| compound | space group | system | method | remark | result |
|---|---|---|---|---|---|
| GaB2N2P | I-4m2 | - | PET-OMat-S (machine-learned potential) | - | frequency of the lowest Γ-point optical mode (negative values denote imaginary frequencies) 216.9 cm-1; average lattice thermal conductivity at 300 K 30.27 W/mK; lattice thermal conductivity perpendicular to the c axis at 300 K 34.59 W/mK; isotopically pure lattice thermal conductivity κ_pure at 300 K, averaged over x, y and z 31.52 W/mK |
| L10 VPt | - | -2% biaxial strain in the (001) plane | DFT-PBEsol | - | frequency of the lowest Γ-point optical mode (negative values denote imaginary frequencies) 180.2 cm-1 |
| beryllium lead sulfide (Be2PbS3) | P-3m1, #164 | - | PET-MAD-S 1.6 (machine-learned potential) | - | frequency of the lowest Γ-point optical mode (negative values denote imaginary frequencies) -254.3 cm-1 |
| zinc blende Si0.5Ge0.5 | - | +3.6% uniaxial strain along [001], other dimensions held | DFT-HSE06 | - | frequency of the lowest Γ-point optical mode (negative values denote imaginary frequencies) 407.1 cm-1 |
| magnesium cadmium zinc oxide (Mg2CdZnO4) | R-3m, #166 | - | DFT (LDA) | - | frequency of the lowest Γ-point optical mode (negative values denote imaginary frequencies) 102.3 cm-1 |
| As1 Ba1 Bi1 Mg2 | P3m1, #156 | - | DFT-PBEsol | - | frequency of the lowest Γ-point optical mode (negative values denote imaginary frequencies) 67.42 cm-1 |
| ordered Sn0.375Si0.125Ge0.5 | Cm, #8 | +1.5% uniaxial strain along [001] | PET-OMat-S (machine-learned potential) | - | frequency of the lowest Γ-point optical mode (negative values denote imaginary frequencies) 36.57 cm-1 |
| Cl2 Se2 Th1 | C2/m, #12 | -1.5% biaxial strain in the (001) plane | r2SCAN+D3(BJ) | - | frequency of the lowest Γ-point optical mode (negative values denote imaginary frequencies) 35.34 cm-1 |
| intermetallic Ag3Ga | Pm-3m, #221 | -1.6% biaxial strain in the (111) plane | PET-OMat-S (machine-learned potential) | - | frequency of the lowest Γ-point optical mode (negative values denote imaginary frequencies) 78.50 cm-1 |
| intermetallic Hf2Ru | P-3m1, #164 | - | DFT-PBEsol | - | frequency of the lowest Γ-point optical mode (negative values denote imaginary frequencies) 92.09 cm-1 |
| intermetallic Nb3Ru4Al | Cmmm, #65 | - | SevenNet-0 (machine-learned potential) | doubtful: it relaxed to a cell whose proportions differ from the given one's by over 8% | frequency of the lowest Γ-point optical mode (negative values denote imaginary frequencies) 38.81 cm-1 |
| Ba2AuAs | Fm-3m | - | DFT-PBEsol | - | frequency of the lowest Γ-point optical mode (negative values denote imaginary frequencies) 55.71 cm-1; average lattice thermal conductivity at 300 K 0.834 W/mK; isotopically pure lattice thermal conductivity κ_pure at 300 K, averaged over x, y and z 0.835 W/mK |
| η-AuSn4 | Ccce, #68 | +1.6% biaxial strain in the (001) plane | DFT-HSE06 | - | frequency of the lowest Γ-point optical mode (negative values denote imaginary frequencies) 33.63 cm-1 |
| Ge2 S2 Se4 Te1 | C2, #5 | - | r2SCAN+rVV10 | - | frequency of the lowest Γ-point optical mode (negative values denote imaginary frequencies) 65.22 cm-1 |
| sodium magnesium aluminum sulfide (NaMg2AlS4) | I-42m, #121 | - | MACE-MPA-0 (machine-learned potential) | - | frequency of the lowest Γ-point optical mode (negative values denote imaginary frequencies) 111.6 cm-1 |
| intermetallic Fe2Pt3Co | C2/m, #12 | - | EAM (force field) | - | frequency of the lowest Γ-point optical mode (negative values denote imaginary frequencies) 76.37 cm-1 |